orthorhombic Pb$_4$Sn$_3$S$_7$ (#44), -1.5% uniaxial strain along [100]; vdW-DF3-opt2; calculated band-gap energy 0.00 eV